{"formula": "CdBeO2", "sg": "I-42d", "case": "(110) surface", "xc": "r2SCAN meta-GGA", "γ_surf [J m⁻²]": 1.08}